DFT-PBEsol gives the (010) surface of BAlN2 (space group Pmn21) (10.1 Å film) an ionization potential of 4.69 eV.

LAK predicts that the (112̄0) surface of Sn₂SSe (space group R3̄m, #166) (d_slab = 8.3 Å) has an ionization potential of 4.61 eV.